DFT results

## SrRh2B2 in I4/mmm
r2SCAN results
product of resistivity and electron mean free path along the least favourable axis: 72.5 ×10⁻¹⁶ Ω m²

## Ga$_{4}$La$_{3}$Rh$_{4}$ in I$\bar{4}$3m
r2SCAN results
remark: metallic, and in good metals electrons carry most of the heat
Pugh's ratio B/G: 3.31
longitudinal acoustic velocity: 4.43 km/s
transverse sound velocity: 2.06 km/s
average sound velocity: 2.32 km/s
Debye characteristic temperature: 251 K
κ$_{ph}$,min: 0.63 W m-1 K-1

## GaSnTi$_{6}$ in Pm$\bar{3}$
r2SCAN results
spectral reflectance R(λ) at 450 nm: 55 %
spectral reflectance R(λ) at 550 nm: 58 %
spectral reflectance R(λ) at 633 nm: 57 %
spectral reflectance R(λ) at 650 nm: 57 %

## Ga$_{2}$Ni$_{2}$Sr in I4/mmm
r2SCAN results
mean Bader atomic volume of strontium: 18.4 Å^3
mean Bader atomic volume of nickel: 16.5 Å^3
mean Bader atomic volume of gallium: 19.7 Å^3

## CaCl$_{6}$Hg$_{2}$ in P$\bar{1}$
r2SCAN+rVV10 results
shortest Hg–Cl bond length: 2.38 angstrom
shortest Ca–Cl bond length: 2.69 angstrom

## AlCa$_{2}$Mg in P4/mmm
r2SCAN results
ε$_{2}$^inter(3 eV): 7.4
ε$_{2}$^inter(5 eV): 2.2

## Pt2TiGa in Pmmn
r2SCAN results
magnitude of the Ga quadrupole coupling constant: 11.2 MHz
max. NQR freq. (Ga): 5.58 MHz

## UCoAl in P-62m
r2SCAN results
shortest Co–Al bond length: 2.51 angstrom
shortest U–Co bond length: 2.80 angstrom

## BiGaO$_{4}$Tl$_{2}$ in Pmn2$_{1}$
r2SCAN+rVV10 results
density-of-states mass m$_{d}$* for holes: 1.5 mₑ
valence band effective density of states N$_{v}$ at 300 K: 4.5e+19 cm⁻³
energy spacing of the two uppermost valence bands: 0.60 eV

## Y6Mg23S in Fm-3m
r2SCAN results
number of 4d electrons per yttrium atom in filled states: 2.6
yttrium 4d band centre (filled states only, Fermi level at zero): -1.36 eV
number of 3p electrons per sulfur atom in filled states: 4.7
sulfur 3p band centre (filled states only, Fermi level at zero): -5.08 eV

## NiO$_{4}$Sb in Imma
r2SCAN+U results
site-averaged Ni spin moment (incl. induced contributions): 1 μ_B

## AgFePt$_{4}$ in P4/mmm
r2SCAN results
shear modulus G: 67.7 GPa
Young's modulus of elasticity: 184 GPa
Poisson ratio: 0.36
volumetric mass density: 17.3 g/cm3
bulk modulus −V(∂P/∂V): 213 GPa
universal anisotropy index A^U: 0.92

## CaF$_{2}$ in P$\bar{6}$2m
r2SCAN results
ab-plane effective electron mass: 0.96 mₑ
electron effective mass along c: 0.61 mₑ

## C$_{14}$H$_{13}$Cl$_{2}$NO$_{3}$ in P$\bar{1}$
r2SCAN+rVV10 results
number of 2p electrons per carbon atom in filled states: 2.7
occupied C 2p band centre relative to the VBM: -5.51 eV
number of 1s electrons per hydrogen atom in filled states: 0.6
occupied H 1s band centre relative to the VBM: -5.70 eV
number of 2p electrons per oxygen atom in filled states: 4.4
occupied O 2p band centre relative to the VBM: -4.86 eV

## CaLi$_{2}$Se$_{4}$Zr in P2/m
r2SCAN results
energy above the ground-state hull: 44 meV atom⁻¹
atomization energy per atom: 4.32 eV/atom
volumetric mass density: 4.32 g/cm3

## Mg30NiFeO32 in P4/mmm
r2SCAN+U results
E$_{VBM}$ − E$_{VBM}$(opposite spin): 0.91 eV
energy separation between the spin-up and spin-down conduction band minima: 0.68 eV

## NiGe4 in P4/mmm
r2SCAN+rVV10 results
mean Bader atomic volume of nickel: 12.1 Å^3
mean Bader atomic volume of germanium: 18.1 Å^3

## FeMn$_{4}$N$_{2}$Zn in P$\bar{6}$m2
r2SCAN results
V/N: 11.4 A^3/atom

## LiNi$_{3}$Si in Cmcm
r2SCAN results
mean Bader atomic volume of lithium: 2.5 Å^3
mean Bader atomic volume of nickel: 12.3 Å^3
mean Bader atomic volume of silicon: 11.9 Å^3

## Co$_{2}$GaGd$_{6}$ in Immm
r2SCAN results
shear modulus G: 24.3 GPa
Young's modulus of elasticity: 62.6 GPa
Poisson ratio: 0.29
volumetric mass density: 8.22 g/cm3
bulk modulus −V(∂P/∂V): 49.6 GPa
universal anisotropy index A^U: 0.22

## RbEuBr3 in I4/mcm
HSE06 results
calculated E$_{g}$: 2.94 eV

## C24H24CoN6O4 in P-1
r2SCAN+rVV10 results
elastic constant C$_{24}$: -11.1 GPa
elastic constant C$_{25}$: -5.0 GPa
elastic constant C$_{26}$: 14.3 GPa
elastic constant C$_{34}$: -10.0 GPa
elastic constant C$_{35}$: 3.7 GPa
elastic constant C$_{36}$: -1.7 GPa

## Al$_{2}$Se$_{5}$Sn$_{2}$ in C2/m
r2SCAN with spin–orbit coupling results
magnitude of the valence-band spin splitting: 0.00 meV
linear spin-splitting coefficient for holes: 0.00 eV Å
spin splitting of the conduction band: 0.00 meV
SOC-induced spin-splitting parameter α (conduction band): 0.00 eV Å

## MnCu5Zn6 in Immm
r2SCAN results
remark: metallic, and in good metals electrons carry most of the heat
Pugh's ratio B/G: 3.13
longitudinal acoustic velocity: 4.62 km/s
transverse sound velocity: 2.19 km/s
average sound velocity: 2.46 km/s
Debye characteristic temperature: 314 K
κ$_{ph}$,min: 0.92 W m-1 K-1